{"formula": "Pt2AuSn4", "sg": "R-3m", "xc": "optB88-vdW", "density of states within about 0.2 eV of the Fermi energy [states/eV per atom]": 0.340}
{"formula": "TiW2Mo4Al", "sg": "R3m", "case": "-2% uniaxial deformation along [0001]", "xc": "GGA-PBEsol", "theoretical band gap Eg [eV]": 0.00}
{"formula": "Mn5Fe2Pt7", "sg": "P4/mmm", "xc": "HSE", "remark": "not the ground state", "net magnetization [μB per atom]": 2.24}
{"formula": "HfTa2C", "sg": "Cmmm", "case": "Cmmm order with 67% unlike pairs", "xc": "r²SCAN", "density of states within about 0.4 eV of the Fermi energy [states/eV per atom]": 0.464}
{"formula": "PbMoO4", "sg": "I41/amd", "case": "on the lattice of BaMoO4", "xc": "r2SCAN+rVV10", "directionally averaged hole effective mass (harmonic mean) [m₀]": 0.818}
{"formula": "Be3Zn3S4Te2", "sg": "P3m1", "case": "(0001) biaxial strain, ε = -1.5%", "xc": "r²SCAN", "energy relative to the unstrained structure [meV/atom]": 4.800, "average in-plane normal stress (+ tensile, − compressive) [GPa]": -2.572}
{"formula": "Pt4NiHg", "sg": "P4/mmm", "xc": "LDA", "c33 [GPa]": 295.7, "c44 [GPa]": 59.90, "maximum site-projected spin moment [Bohr magnetons]": 0.600, "atomic orbital magnetic moment (most magnetic element) [Bohr magnetons]": 0.006, "Poisson's ratio νH in the Hill approximation": 0.392, "vL (polycrystal) [km s⁻¹]": 4.097}
{"formula": "Ga2O3", "sg": "C2/m", "xc": "r²SCAN", "electron effective mass [m₀]": 0.26, "experiment": "Ga2O3 (β, C2/m): electron mass = 0.28 m_e (single crystal, approximate)"}
{"formula": "C16H10ZnN4O2", "sg": "P-1", "case": "at 1 gigapascals", "xc": "vdW-DF3-opt2", "remark": "doubtful", "electron effective mass [m₀]": 6.29}
{"formula": "cubic BaTiO3", "sg": "Pm-3m", "xc": "r²SCAN", "crystal density [g/cm3]": 6.061, "average nearest-neighbor distance [Å]": 2.164, "unit cell dimension a [Å]": 3.998, "mean distance d_avg of the 6 nearest atoms from the Ti site [Å]": 1.999, "experiment": "density = 6 g/cm³ (cubic perovskite), a = 4.012 Å (cubic perovskite, above 200 C)"}
{"formula": "Cs4MgCdGe2", "sg": "C2/m", "xc": "GGA-PBEsol", "softest optical mode frequency at q = 0 (negative if unstable) [1/cm]": 34.37}
{"formula": "Hf5Ag3", "sg": "P4/mmm", "case": "with the lattice vectors of Hf5Pd3", "xc": "LDA", "density of states within about 0.2 eV of the Fermi energy [states/eV per atom]": 0.725}
{"formula": "CaPdS2O", "sg": "Cmcm", "xc": "rVV10", "density of states within about 0.2 eV of the Fermi energy [states/eV per atom]": 0.477}
{"formula": "Au2CuSn4", "sg": "R-3m", "xc": "HISS", "volume [Å^3/atom]": 22.6}
{"formula": "Li2TaO3", "sg": "C2/c", "xc": "r²SCAN", "E_form [eV atom⁻¹]": -2.58}
{"formula": "IrCo5Ni", "sg": "Cmmm", "xc": "r²SCAN", "remark": "doubtful", "E_form [eV atom⁻¹]": 0.00}